DFT results

compound, symmetry, case, method, result
Sb2P3N7, C2/c, -, r2SCAN, magnetic moment 0.00 μB/atom
yttrium rhodium carbide YRhC, P4_2/mmc, (113) surface plane, r2SCAN, surface energy 1.73 J/m2